Simulation summary

When the (110) surface of RuRhAl2 (space group P4/mmm) (10.5 Å film) is calculated with BLYP, the calculated band gap is 0.00 eV.
When ordered Hf0.75Ti0.25 (space group #44) is calculated with WC (remark: doubtful: it includes the strain energy of another functional's geometry), the formation energy is 0.03 eV/atom.
We ran GGA-PBE on WSiC2(11-20) (space group #186) (4.6 Å film) (remark: doubtful: it includes the strain energy of another functional's geometry) and found that its surface energy is 2.03 J/m2.
When the neutral Al vacancy (site 2 of 3) in In2GaAl3N6 (space group #8) (36-atom cell) is calculated with GGA-PBEsol, the net spin moment of the cell is 3.001 μB and the largest spin moment on one atom is 0.422 μB.